Simulation summary

Si (Fd-3m), cleavage through a sheet of Al on Si sites in the (111) plane, 1.95 Al per nm² or 1 per 4 primitive cells of the plane, neutral cell, cut between atomic planes 2.36 Å apart / r2SCAN (remark: on a k-mesh that may miss the band edges) / calculated band-gap energy at an unrelaxed cleavage opening of 2.2 Å: 0.00 eV